First-principles data

TaS2 (Cmcm) by rev-vdW-DF2 -> density of states within about 0.4 eV of the Fermi level 0.641 states/eV per atom
cubic CIn₂La₆O (Fm3̄m), C-site N, site fraction 1/4 by PBEsol -> density of states within about 0.4 eV of the Fermi level 0.589 states/eV per atom
tetragonal scandium titanium platinum nitride ScTi₂PtN (I4/mcm) by optB88-vdW -> density of states within about 0.4 eV of the Fermi level 0.611 states/eV per atom
cubic cesium mercury fluoride Cs₂HgF₆ (Fm3̄m) by MS-B86bl -> density of states within about 0.4 eV of the Fermi level 0.609 states/eV per atom